magnesium monoxide (MgO), titanium-for-magnesium substitution, defect charge +1, spin magnetic moment 1 μB; PBEsol (remark: sensitive to a small gap between the defect's levels); spring constant along the Ti–O axis for each of the 2 nearest O atoms: 3.7 eV/Å²; radial force constant per pair for the 3rd to 6th shortest Ti–O distances: 3.7 eV/Å²